Calculated properties

We ran GW (G0W0@PBE) on the (010) surface plane of Mg2ZnO3 in Cmmm (6.4 Å slab) and found that its theoretical smallest direct gap is 5.064 eV. We ran HISS+SOC on the (100) surface plane of Cs2TlCl5 in I4mm (11.6 Å slab) and found that its theoretical smallest direct gap is 4.102 eV.